Calculated properties

Within optB88-vdW//r²SCAN+rVV10, tricarbonyl(trimethylenemethane)ruthenium adsorbed on a full inhibitor layer of butanethiol (bound by BuSH → C4H9S* + ½ H2; 5.4 per nm²), less one molecule per cell, on bare Pt(111) slab (1.67 nm² supercell) (remark: not checked against measurements) is found to have an energy of molecular adsorption, with negative values meaning bound of -0.80 eV.

Within RPBE on rescaled rev-vdW-DF2 geometries, one zinc atom replacing a host atom in the outermost atomic plane of the stepped (321) face of molybdenum (remark: the same calculation in rev-vdW-DF2 missed its lab check on pure metals) is found to have a formation energy of substitutional Zn on the Mo site (referenced to the elemental solids) of -0.82 eV and a segregation energy E$_{seg}$ with respect to the same type of site at a depth of 4.0 Å (negative if this site is favoured) of -1.39 eV.

one Ir atom on free-standing monolayer 1H-MoS2 with two S vacancies, one in each face and as close as they can be, at 6% biaxial tension (where it lands, in a periodic sheet of 79 atoms) was studied in HSE06+rVV10 on r²SCAN+rVV10 geometries, where its HOMO level, with the atom-side vacuum level as zero equals -6.13 eV and its LUMO energy relative to the vacuum level on the atom's side equals -5.42 eV.

Pca2₁ Hf$_{0.5}$Zr$_{0.5}$O$_{2}$ with 3.12% Mg on cation sites, compensated by vacancies on 1.56% of O sites ((001) film, -1% biaxial strain, one Zr$_{16}$Hf$_{15}$MgO$_{63}$ SQS) was studied in r²SCAN+rVV10 (remark: not checked against measurements), where its mean static dielectric constant at fixed strain equals 22.1, its ε$_{⊥}$ (static, normal to the film plane, fixed strain) equals 24.2, its mean optical dielectric constant equals 4.83, its static k value along the long a-axis at fixed strain equals 19.2, its ε$_{b}$ at fixed strain (static) equals 23.0 and its polar-axis (c) static dielectric constant, strain-clamped equals 24.2.

Within PBE0-D3(BJ), gaseous Fe(iPrCp)2 is found to have a permanent electric dipole moment of 0.34 D, an ε$_{HOMO}$ of -5.74 eV, a computed energy difference between the LUMO and the HOMO of 5.54 eV, a zero-point vibrational energy of 892.2 kJ mol⁻¹, a standard molar entropy at 298 K of 532 J/(mol K) and an ω of the strongest IR band (harmonic) of 3126 cm^-1.

Within r²SCAN ΔSCF on r²SCAN+rVV10 geometries, a C atom (bonded to H and 2 C; one of 3 alike) of intact adsorbed pyridine on pristine am-InGaZnO$_{4}$ surface (θ = 0.86 nm⁻²) (remark: its lab check passed, but had no case like this; one small patch, and a learned potential made the glass) is found to have a C 1s core ionization energy (relative to the vacuum level of the surface with no adsorbate, calibrated using one experimental peak) of 291.45 eV.

Within r²SCAN+rVV10, one HF molecule in porous organosilicate glass (SiCOH) with two methyl groups to three Si (modelled as Si27C18O45H54) (at one cell's bottleneck, centred 2.59 Å from the nearest atom of the undisturbed glass, closest contact H to O 2.27 Å, at the transition state) (remark: the glass is a bond-switching model; a lower path may be missing) is found to have a highest harmonic frequency of the guest (host atoms fixed) of 3960 cm^-1, a 2nd highest harmonic eigenfrequency of the guest with the glass immobilised of 450 cm^-1, a harmonic vibrational frequency of the guest's 3rd highest mode with the glass atoms frozen of 100 cm^-1, a 4th highest harmonic eigenfrequency of the guest with the glass immobilised of 90 cm^-1 and a 5th highest harmonic eigenfrequency of the guest with the glass immobilised of 70 cm^-1.

Within rev-vdW-DF2, SiMeCl3 adsorbed on bare Rh(111) (associative (non-dissociative) adsorption at 1.01 nm⁻²) (remark: at best metastable, as a reacted form is lower in r2SCAN+rVV10) is found to have a length of the shortest adsorbate-to-surface Cl-Rh bond of 2.66 Å.

An N atom (in C2H6N; bonded to 2 C, and to Si of the surface) of reacted Sn(NMe2)4 (split into C6H18N3Sn (on Co and Si) and C2H6N (on Si)) on bare CoSi2(111), ending in a Si-Co-Si trilayer (coverage 0.91 per nm²) was studied in r²SCAN ΔSCF on r²SCAN+rVV10 geometries (remark: its lab check passed, but had no case like this; other products may be lower), where its Fermi-referenced N 1s XPS binding energy calibrated to a single measured peak equals 397.94 eV.

Within scalar-relativistic r²SCAN, an isolated neutral C–Ar atom pair (lowest state found, E(AB) − E(A) − E(B)) (remark: not checked against measurements) is found to have an interaction energy ΔE$_{int}$ at 0.35 Å of 766.3 eV, an interaction energy ΔE$_{int}$ at 0.4 Å of 550.1 eV, an interaction energy ΔE$_{int}$ at 0.45 Å of 409.2 eV, an interaction energy ΔE$_{int}$ at 0.5 Å of 314.6 eV, an interaction energy ΔE$_{int}$ at 0.6 Å of 198.4 eV and an interaction energy ΔE$_{int}$ at 0.7 Å of 123.3 eV.

A nitrogen-on-oxygen substitution in tetragonal GeO$_{2}$ (most favourable atomic arrangement for each defect charge) was studied in r²SCAN (remark: not checked against measurements), where its (0/-1) defect level above the top of the valence band equals 1.40 eV, its shift per unit pressure of the (0/-1) defect level measured from the valence band edge, E$_{T}$ − E$_{V}$ equals 6 meV/GPa and its pressure coefficient of the (0/-1) transition level relative to the conduction band, as depth below the CBM equals 46 meV/GPa.

The lithium interstitial in Si (charge state +1, free-carrier scattering neglected) was studied in PBEsol (partly with r²SCAN force constants) + T-matrix and Boltzmann transport (remark: the same calculation in r2SCAN missed its lab check on dopants that give free carriers), where its critical defect density n$_{c}$ for a 10% loss of lattice thermal conductivity (LTC) at 300 K equals 6.1e+19 cm^-3.

Within HSE06, the nitrogen interstitial in 4H-SiC (spin state with total moment 1 μB for defect charge 0 and 0 μB for defect charge -1, metastable form of the defect at charge 0) (remark: such energies were too low in their lab check) is found to have a vertical optical transition energy for electron ionization at q = -1 of 2.42 eV and a vertical transition energy for radiative hole capture, initial charge state -1 of 0.72 eV.

Within HSE06, Nb on Hf's site in monoclinic HfO2 (P21/c) (charge -1, spin 1, about C1 symmetry, nucleus: O with 3 Hf at 2.11 to 2.21 Å and 1 Nb at 2.26 Å, 2.26 Å from the atom with the most spin) is found to have a ¹⁷O A-tensor eigenvalue of smallest magnitude of 0.23 MHz, a ¹⁷O principal hyperfine coupling constant (middle by magnitude) of 1.10 MHz, an oxygen-17 hyperfine interaction tensor eigenvalue farthest from zero of 3.73 MHz and a core-polarisation term of the isotropic ¹⁷O HFCC of 0.61 MHz.

Within RPBE + transition-state theory with r²SCAN vibrations, a hafnium vacancy in tetragonal Hf$_{2}$Si (I4/mcm) (remark: the same calculation in r2SCAN missed its lab check on diffusion in compounds) is found to have a log10(D$_{defect}$,c / cm² s⁻¹) at 300 °C of -17.2.

Within PBE0-D3(BJ)//ωB97X-D3(BJ), the gas-phase dissociative electron attachment e⁻ + NiCl2(NHMe2) → NiCl(NHMe2) + Cl⁻ (remark: not checked against measurements) is found to have a thermochemical threshold at 0 K of -0.03 eV.

Within r²SCAN+rVV10, w-Al$_{0.67}$Sc$_{0.33}$N:B with B at 16.7% of cation sites (fully relaxed, single Al$_{24}$Sc$_{16}$B$_{8}$N$_{48}$ SQS) (remark: not checked against measurements) is found to have a unit-cell dimension a of 3.218 Å and a lattice parameter c of 4.843 Å.

An ordered monolayer of the carboxylic acid C7H6O2 (R-COOH → RCOO* + H*, R = phenyl, H* on a surface anion) on bare Cu$_{2}$O(111) surface (3-molecule cell, 4.84 molecules/nm²) was studied in rev-vdW-DF2 (remark: a non-stoichiometric surface may be more stable; not every molecule is bonded to the surface; protons moved, so the layer isn't quite the equation's product; includes a rearrangement of the surface), where its average number of bonds to the surface equals 1 per molecule and its bond length ⟨r(O_mol–Cu_surf)⟩ equals 2.02 Å.

the gas-phase dissociative electron attachment e⁻ + ZrH(NHMe)3 → ZrH(NHMe)2⁻ + NHMe was studied in ωB97M-V//ωB97X-D3(BJ) (remark: not checked against measurements), where its thermochemical threshold at 0 K equals 3.92 eV.

the reaction of the F⁻ anion with Hf(OH)$_{3}$–OHf(OH)$_{3}$ (model compound for HfO$_{2}$) that cleaves the Hf–O linkage in water (1 further explicit water, etchant at 1 mol/L, a path on which the metal first binds the new group) was studied in PBE0-D3(BJ)/SMD//B3LYP-D4 (remark: this method missed its lab check; the change with temperature is unreliable; the metal has fewer neighbors than in many solids, so may react far more easily than its film; the metal may hold too few waters; with so few waters the separated reactants lie too high, so the etchant seems too reactive; ωB97M-V's barriers on metals are below measured ones; forms with a further bridge, which can be much lower, were left out), where its common logarithm of the transition-state theory (TST) rate per bond per second in 1 molar etchant at 80 °C equals 3.7.

Within r²SCAN, an In atom (bonded to 6 O at 2.16 to 2.52 Å) in amorphous indium zinc oxide with an atomic In:Zn ratio of 1:5 (no defects, quench #1) (remark: such values missed their lab check, which had only other elements; a learned potential made the glass) is found to have a quadrupole coupling constant C_Q of ¹¹⁵In of 212 MHz and an EFG tensor asymmetry of 0.31.

A15 V$_{3}$Sb (Pm-3n) (r2SCAN-optimized geometry) was studied in r²SCAN with spin–orbit coupling + Boltzmann transport with a constant mean free path (remark: the same calculation in r2SCAN missed its lab check), where its normal Hall coefficient at 295 K (low field, negative for n-type conduction) equals 8.27 ×10⁻¹⁰ m³/C.

Within HSE06, tetragonal (P42/nmc) Hf0.5Zr0.5O2 with Dy on 12.5% of the cation sites and compensating vacancies on 3.12% of the O sites (stress-free, one quasi-random Hf14Zr14Dy4O62 cell) (remark: the same calculation in r2SCAN+rVV10 missed its lab check; the tetragonal cell is distorted, and is tetragonal only on average; nearer to cubic than to tetragonal) is found to have a mean static dielectric constant at fixed strain of 30.2, a minimum principal value of the static relative permittivity tensor at fixed strain of 25.4, an intermediate principal static κ at fixed strain of 31.0 and a maximum principal value of the clamped static dielectric tensor (constant strain) of 34.2.

HCHO on a β-Si$_{3}$N$_{4}$(0001) substrate with NH$_{2}$ and NH areal densities of 6.0 and 6.0 nm⁻², respectively (associative (non-dissociative) adsorption at 0.67 nm⁻²) was studied in r²SCAN+rVV10 (remark: at best metastable, as a reacted form is lower in r2SCAN+rVV10), where its deformation energy of the surface equals 0.04 eV, its adsorbate strain energy (distortion/interaction analysis) equals 0.01 eV, its adsorbate-surface interaction energy E$_{int}$ at the adsorbed geometry equals -0.45 eV, its adsorption energy contribution from nonlocal vdW correlation equals -0.14 eV, its change in zero-point vibrational energy on adsorption equals 0.06 eV and its maximum adsorbate vibrational wavenumber (harmonic approximation) equals 2958 cm^-1.

host Hf-O bond close to the interface of an amorphous HfO$_{2}$ film on amorphous SiO$_{2}$ (2.1 Å into the amorphous HfO2 from interface 1, total charge 0, reaction: among the atoms of Hf-O + H2O, a step that breaks Hf-O, Hf-O, Hf-O and O-H and forms Hf-O, Hf-O, Hf-O, Hf-O, Hf-O and O-H) was studied in RPBE (remark: one path at one site in one model; a more direct path may be much lower; not checked against measurements), where its relative energy of the transition state (zero: separated neutral site and H$_{2}$O gas molecule) equals 2.54 eV.

Within PBEsol ΔSCF on r²SCAN+rVV10 geometries, an N atom (in C6H18HfN3OZn; bonded to 2 C and Hf; one of 2 alike) of the adsorbed product of the step Zn-O-H* + Hf(NMe2)4 → Zn-O-Hf(NMe2)3* + HNMe2 (earlier: ZnMe2 binds at O-H and loses Me as CH4, then H2O replaces the grafted group's Me with OH, releasing CH4) on α-cristobalite SiO$_{2}$ (101) with silanol number α$_{OH}$ = 4.9 nm⁻² (single silanols) (θ = 0.61 nm⁻²) (remark: not checked against measurements; the product may have lower forms) is found to have a N 1s core-level shift with respect to N bound to 2 C and Hf in gas-phase Hf(NMe2)4 of 0.66 eV.

Within DD-PBE0, N on O's site in amorphous In-Ga oxide (In:Ga = 1:2) (at an O site originally bonded to Ga at 1.86 Å, Ga at 1.87 Å, Ga at 2.06 Å) (remark: a learned potential made the glass; not checked against measurements, and a related check on crystals missed; one site in one model) is found to have a ΔE for filling V_O with ½N$_{2}$ (q = 0 → -1, E$_{F}$ = E$_{CBM}$, negative if favorable) of -0.60 eV and a ΔE for filling V_O with ½N$_{2}$ (q = +2 → -1, E$_{F}$ = E$_{CBM}$, negative if favorable) of -1.13 eV.

Within optB88-vdW//r²SCAN+rVV10, the reaction O-[C4H12NSi]* + AlMe3 → O-AlMe2* + [C4H12NSi]Me (AlMe3 = trimethylaluminium) at a full inhibitor layer of bis(dimethylamino)dimethylsilane (bound by SiMe2(NMe2)2 + H* → SiC4H12N* + C2H7N; 1.8 per nm²), less one molecule per cell, on amorphous Al$_{2}$O$_{3}$ surface with an OH density of 7.2 nm⁻² (1.11 nm² supercell) (remark: not checked against measurements; from a constrained structure, not a true saddle; one patch of a glass that a learned potential made; other bonds change too; the slab has a lower form) is found to have a transition-state energy relative to the separated reactants of -0.38 eV and a transition-state energy relative to the adsorbed state of 1.37 eV.

Within PBE0-D3(BJ), the gas-phase reaction AsMe2(SiMe3) → AsMe2 + SiMe3 is found to have a d$_{reactant}$(As-Si), leaving ligand of 2.368 Å, a total Mayer-Wiberg bond order to the leaving ligand of 0.92, a k$_{rel}$ (relaxed force constant) of the bond undergoing dissociation of 160 N/m, a q$_{Bader}$(leaving ligand) in the reactant of 0.48 e and an electronic bond dissociation energy without fragment relaxation of 278 kJ mol⁻¹.

An O atom (bonded to 1 Ga and 2 Zn; 3.30 Å from the defect) at interstitial H (charge -1; as H on metal; nearest metals Zn at 1.7 Å, Zn at 1.7 Å, Zn at 2.4 Å, Zn at 3.1 Å and In at 3.1 Å) in amorphous mixed oxide of indium, gallium and zinc in the atomic proportions 1:3:2 was studied in LAK on r²SCAN geometries (remark: such values missed their lab check; a learned potential made the glass; usually not the lowest form at this charge), where its ¹⁷O quadrupolar coupling constant C_Q equals 4.94 MHz.

the first transition state in the aqueous cleavage of the Si-Si bond of SiH(SiH3)2-SiH3 (a cluster model of silicon) by HF2⁻ (3 further explicit waters, etchant at 1 mol/L, associative path; at this point: Si-F forms and 2 H transfers) was studied in ωB97M-V/SMD//B3LYP-D4, where its Si–Si(leaving group) Wiberg bond index equals 0.86, its IAO partial charge of the central Si equals 0.26 e, its IAO charge on the leaving Si equals 0.23 e and its WBI(Si–F, forming) equals 0.18.

the gas-phase dissociation GaMe2(iBu)⁺ → GaMe2⁺ + iBu was studied in ωB97M-V//ωB97X-D3(BJ) (remark: not checked against measurements), where its 0 K dissociation energy equals 0.96 eV.